Calculated properties

Formula & Space group & Case & Method & Remark & Vacuum work function [eV] \\
\hline
ZrMn$_2$P$_2$(100) slab & I4/mmm & 7.6 Å thin film & DFT (r2SCAN) & doubtful & 4.49 \\
Mo$_2$AsS$_2$(010) slab & P2$_1$/m & 6.3 Å thin film & DFT (PBEsol) & - & 4.82 \\